DFT results

optB88-vdW gives a neutral vacancy on the Ge sublattice (site 1 of 4) in Y₄Ge₇ (space group P2₁, monoclinic) (44-site supercell, μ_Y at the Y-rich limit) (remark: doubtful: it includes the strain energy of another functional's geometry) a formation energy of -1.3 eV.